r2SCAN with spin–orbit coupling gives negative charge carriers (e⁻) in germanium selenide (GeSe) [R3̄m] (remark: The undoped crystal's own electrons and holes change the coefficient by 10 μV/K or more up to 10¹⁹ per cm³ at 300 K, up to 10²⁰ at 600 K and up to 10²⁰ at 900 K, and the second set's often at heavier doping and lower temperature too. Those values hang on the gap, and on giving electrons and holes the same relaxation time. r2SCAN usually makes a gap too narrow. HSE06 gives these bands a gap of 0.19 eV) a thermoelectric power at 900 K and a carrier density of 1e+18 cm⁻³ of -83 uV/K, a thermoelectric power at 900 K and a carrier density of 1e+19 cm⁻³ of -93 uV/K, a thermoelectric power at 900 K and a carrier density of 1e+20 cm⁻³ of -161 uV/K and a thermoelectric power at 900 K and a carrier density of 1e+21 cm⁻³ of -110 uV/K.